We ran HSE06-D3(BJ)//r2SCAN+rVV10 on the etch step (*Ge)2(*GeH)Si(OH) + HF(g) + HF(g) → (*Ge)2SiF(OH) + *GeH2 + HF(g) (HF breaking the Si-Ge dimer bond, with a second HF as the proton's relay) on Si0.5Ge0.5(100), with OH on each dimer's Si and H on its Ge, on alternate sides of the row (at the Si that starts bonded to O at 1.66, Ge at 2.39, Ge at 2.39 and Ge at 2.46 Å, whose 2.46 Å bond breaks, 1.22 nm² cell) (remark: r2SCAN+rVV10 missed its lab check on barriers; a higher saddle may lie on the way; one random arrangement of the alloy) and found that its E<sub>a</sub> (from the adsorbed state) is 1.71 eV, its transition state energy E<sub>TS</sub> referenced to the free reactants is 0.42 eV and its E<sub>a</sub>,rev (from adsorbed products) is 2.09 eV.
When the reaction O-H* + O-Zr(OH)3* → (O)2Zr(OH)2* + H2O (condensation; following O-H* + ZrCl4 → O-ZrCl3* + HCl and then O-ZrCl3* + H2O → O-ZrCl2(OH)* + HCl and then O-ZrCl2(OH)* + H2O → O-ZrCl(OH)2* + HCl and then O-ZrCl(OH)2* + H2O → O-Zr(OH)3* + HCl; the grafted Zr is bonded to two O and one OH of the surface) on hydroxylated HfO<sub>2</sub> (monoclinic) (-111), 2.3 terminal + 2.3 bridging OH/nm^2 (1.31 nm² cell) is calculated with HSE06-D3(BJ)//r2SCAN+rVV10 (remark: not checked against measurements), the activation energy is 0.93 eV, the E<sub>a</sub>,rev (from adsorbed products) is 0.09 eV and the ΔE‡_overall, largest rise from any state to a subsequent one, desorption step included is 2.06 eV.